1. hafnium tetrafluoride (space group I4/mmm): r2SCAN+rVV10 theoretical band gap 5.89 eV